Relaxed structures from a DFT study of C substituting for Si at the coincidence interface of Pnma NiSi(010) with Ta-terminated WC-type TaN(0001)

They can include metastable forms and reference structures, such as a clean host or a free molecule. Learned potentials proposed many of the starting structures, and made any amorphous part.

A slab (CN57Ni72Si71Ta76), relaxed in r2SCAN with the first 58 atoms held:
277
Lattice="5.1101 5.5699 0 -15.3303 11.1397 0 0 0 34.4" pbc="T T F"
N -0.074 0.085 13.691
N -1.903 2.437 13.698
N 1.021 2.714 13.693
N -3.801 4.75 13.738
N -0.84 5.051 13.725
N 2.139 5.364 13.677
N 0.242 7.666 13.691
N -10.554 9.184 13.733
N -7.588 9.476 13.725
N -4.634 9.766 13.745
N -12.416 11.509 13.699
N -9.488 11.824 13.68
N -6.497 12.125 13.7
N -11.359 14.149 13.678
N -8.415 14.457 13.674
N -8.675 6.841 13.757
N -5.695 7.109 13.754
N -2.747 7.384 13.77
N -1.7 10.045 13.775
Ta 0.819 4.392 15.137
Ta 1.862 7.042 15.098
Ta -7.904 11.197 15.1
Ta -12.706 13.131 15.128
Ta -9.766 13.466 15.105
Ta -6.839 13.784 15.136
Ta -0.34 1.745 15.156
Ta -2.147 4.115 15.248
Ta 3.726 4.629 15.182
Ta -7.13 6.185 15.24
Ta -4.139 6.348 15.224
Ta -1.116 6.737 15.195
Ta -8.928 8.512 15.241
Ta -5.986 8.781 15.188
Ta -3.072 9.076 15.245
Ta -0.087 9.301 15.15
Ta -13.846 10.562 15.159
Ta -10.824 10.837 15.226
Ta -4.951 11.445 15.183
Si 2.403 5.701 17.246
Ni -6.505 12.171 17.19
Ni 1.123 1.718 17.268
Si -0.159 3.743 17.339
Ni 0.737 7.537 17.307
Si -10.601 8.76 17.346
Si -7.922 10.109 17.319
Si -12.514 11.301 17.301
Si -9.82 14.911 17.269
Ni -1.857 2.303 17.388
Si -2.525 5.937 17.367
Si -5.017 9.732 17.426
Si -2.6 10.581 17.409
Ni -8.991 12.522 17.361
Ni -11.563 13.456 17.361
Si -5.064 4.278 17.529
Ni -9.11 6.964 17.486
Ni -4.237 7.472 17.526
Ni -6.747 7.99 17.485
Ni -1.676 8.162 17.463
Ta -0.317 1.745 6.504
Ta -5.16 3.797 6.535
Ta -2.203 4.093 6.522
Ta 0.757 4.385 6.508
Ta 3.72 4.674 6.5
Ta -7.036 6.136 6.544
Ta -4.082 6.434 6.542
Ta -1.127 6.73 6.529
Ta 1.832 7.024 6.513
Ta -8.913 8.476 6.529
Ta -5.958 8.771 6.54
Ta -3.004 9.069 6.544
Ta -13.758 10.533 6.501
Ta -10.797 10.822 6.509
Ta -7.837 11.114 6.519
Ta -4.88 11.408 6.535
Ta -12.685 13.173 6.5
Ta -9.722 13.462 6.502
Ta -6.761 13.753 6.514
N -0.049 0.083 7.969
N -1.935 2.432 7.981
N 1.026 2.723 7.971
N -3.819 4.775 8.005
N -0.861 5.069 7.99
N 2.1 5.362 7.974
N -8.652 6.82 8.007
N -5.698 7.114 8.014
N -2.743 7.412 8.011
N 0.214 7.707 7.996
N -10.532 9.165 7.986
N -7.575 9.456 7.999
N -4.619 9.752 8.011
N -1.666 10.049 8.014
N -12.418 11.513 7.971
N -9.458 11.803 7.977
N -6.498 12.096 7.99
N -11.344 14.153 7.967
N -8.382 14.444 7.972
Ta -0.329 1.746 9.38
Ta -5.173 3.797 9.415
Ta -2.214 4.091 9.402
Ta 0.746 4.385 9.385
Ta 3.705 4.677 9.376
Ta -7.054 6.139 9.427
Ta -4.097 6.434 9.424
Ta -1.139 6.729 9.409
Ta 1.821 7.023 9.388
Ta -8.934 8.484 9.41
Ta -5.976 8.777 9.42
Ta -3.021 9.071 9.427
Ta -13.776 10.539 9.378
Ta -10.817 10.83 9.387
Ta -7.858 11.123 9.395
Ta -4.899 11.416 9.414
Ta -12.701 13.177 9.376
Ta -9.742 13.469 9.376
Ta -6.782 13.762 9.39
N -0.055 0.083 10.825
N -1.933 2.433 10.835
N 1.021 2.723 10.825
N 2.099 5.359 10.825
N -10.544 9.173 10.845
N -12.426 11.514 10.828
N -9.472 11.806 10.831
N -6.507 12.104 10.843
N -11.352 14.155 10.82
N -8.392 14.45 10.824
N -3.821 4.771 10.867
N -0.863 5.066 10.851
N -8.66 6.827 10.871
N -5.705 7.114 10.878
N -2.748 7.409 10.877
N 0.211 7.704 10.851
N -7.586 9.46 10.856
N -4.627 9.754 10.873
N -1.673 10.048 10.881
Ta -0.326 1.746 12.269
Ta -5.168 3.787 12.303
Ta -2.205 4.087 12.304
Ta 0.755 4.381 12.273
Ta 3.706 4.676 12.267
Ta -7.055 6.138 12.331
Ta -4.094 6.426 12.326
Ta -1.135 6.72 12.303
Ta 1.833 7.02 12.264
Ta -8.935 8.492 12.311
Ta -5.978 8.777 12.313
Ta -3.019 9.066 12.332
Ta -13.778 10.54 12.27
Ta -10.822 10.831 12.289
Ta -7.861 11.127 12.272
Ta -4.901 11.421 12.305
Ta -12.703 13.176 12.261
Ta -9.748 13.473 12.254
Ta -6.784 13.772 12.279
Si -0.547 1.057 18.812
Ni 3.724 4.475 18.807
Si 2.019 2.969 18.882
Ni -14.132 10.656 18.914
Si -7.94 13.864 18.865
Si -3.294 3.021 19.017
Ni -1.581 4.528 19.006
Ni 0.972 5.102 18.961
Si -0.66 6.727 18.991
Ni -11.559 10.015 19.03
Si -10.639 12.151 18.98
Ni -4.047 5.274 19.213
Si -5.764 6.768 19.159
Si -8.233 8.355 19.185
Si -3.153 8.532 19.218
Ni -6.535 10.004 19.186
Si -5.624 12.186 19.238
Ni -1.449 10.078 19.282
Ni -9.002 10.616 19.263
Ni -3.974 10.688 19.322
Ni -1.574 2.322 20.534
Si 2.678 5.694 20.523
Ni -11.706 13.509 20.542
Ni 1.028 1.657 20.56
Si 0.105 3.831 20.615
Si -12.585 11.315 20.613
Si -10.015 15.008 20.559
Ni 0.988 7.241 20.69
Ni -9.134 12.826 20.687
Si -4.951 3.878 20.845
Si -2.393 5.769 20.779
Ni -1.533 7.936 20.818
Si -10.071 9.375 20.766
Si -7.458 11.277 20.849
Ni -6.633 13.473 20.809
Si -7.484 5.744 20.928
Ni -9.193 7.215 20.915
Ni -4.095 7.258 20.883
Ni -6.646 7.918 20.943
Si -4.987 9.436 20.917
Si -0.591 1.072 22.213
Si 1.995 2.919 22.224
Ni 3.663 4.455 22.214
Si -3.108 2.915 22.343
Ni 1.107 5.107 22.284
Ni -14.219 10.729 22.267
Si -10.813 12.264 22.28
Ni -1.43 4.443 22.354
Si -0.555 6.644 22.43
Ni -11.675 10.057 22.361
Ni -9.143 10.722 22.37
Si -8.251 14.133 22.352
Ni -3.967 5.119 22.495
Si -8.252 8.536 22.54
Si -3.096 8.518 22.522
Si -5.699 12.214 22.529
Si -5.655 6.623 22.556
Ni -6.555 10.028 22.595
Ni -1.409 10.014 22.558
Ni -3.99 10.696 22.57
Ni 1.024 1.675 23.923
Ni -1.5 2.31 23.926
Ni -11.785 13.52 23.945
Si -10.11 15.063 23.944
Si 0.18 3.833 23.98
Si 2.694 5.634 23.95
Ni 1.073 7.212 24.041
Si -12.589 11.34 23.994
Ni -9.248 12.888 23.977
Si -2.338 5.714 24.109
Si -10.126 9.442 24.053
Si -7.633 11.367 24.09
Ni -6.694 13.525 24.134
Si -4.9 3.868 24.211
Si -7.463 5.727 24.243
Ni -9.214 7.25 24.158
Ni -4.024 7.218 24.169
Ni -6.626 7.886 24.196
Ni -1.454 7.909 24.177
Si -4.931 9.399 24.228
Si -0.644 0.98 25.52
Si -2.928 2.875 25.635
Ni 3.609 4.381 25.629
Ni 1.146 5.018 25.649
Ni -6.683 10.052 25.584
Ni -14.188 10.749 25.55
Ni -1.322 4.473 25.671
Ni -9.202 10.68 25.669
Ni -3.976 10.79 25.749
Si -10.71 12.414 25.664
Si -8.312 14.188 25.695
Si 1.927 2.752 25.799
Si -0.431 6.621 25.845
Si -8.296 8.529 25.836
Si -3.057 8.59 25.765
Ni -11.698 10.156 25.773
Si -5.787 12.151 25.794
Ni -3.904 5.089 25.901
Si -5.588 6.643 25.885
Ni -1.332 10.07 25.999
Ni 1.434 7.056 27.242
Ni 0.712 1.336 27.314
Ni -9.372 7.265 27.318
Ni -1.488 7.903 27.346
Ni -6.497 8.14 27.328
Si -12.545 11.618 27.347
Ni -6.873 13.42 27.31
Ni -11.56 13.736 27.346
Si 0.074 3.623 27.439
Si -7.5 6.067 27.443
Ni -4.058 7.382 27.377
Si -10.198 9.338 27.446
Si -4.726 3.544 27.47
Si -2.316 5.844 27.477
Si -7.833 11.265 27.466
Si -10.288 15.787 27.497
Si 2.323 4.813 27.647
Ni -2.411 3.627 27.741
Ni -5.667 10.626 27.743
Ni -10.258 11.559 27.738
Ni -3.276 9.619 27.797
Si -1.495 1.504 27.862
Si -9.191 13.566 27.879
C -4.964 8.97 27.963
